Ag₂NiSn (No. 129) by HSE (remark: doubtful: it relaxed to a cell whose proportions differ from the given one's by over 8%) → atomic volume 16.7 Å3/atom
ordered Al₂S₀.₅Se₂.₅ (No. 12) by PET-OMAD-S (machine-learned potential) → atomic volume 20.3 Å3/atom
Ti₈Fe₆IrRh (No. 139) by r²SCAN (remark: doubtful) → unit-cell parameter a 4.240 angstrom, lattice parameter c 24.19 angstrom, theoretical density 7.737 g/cc, mean distance to the closest neighbouring atom 2.572 angstrom
CoNi12Li3 (P4/mmm) by PET-OMat-S (machine-learned potential) → stiffness matrix element C44 109.1 GPa, Poisson's ratio from the Hill-averaged bulk and shear moduli 0.300, longitudinal acoustic velocity (polycrystalline average) 5.615 km/s, isotropic aggregate V_S 3.001 km/s, Debye characteristic temperature from elastic data 452.2 K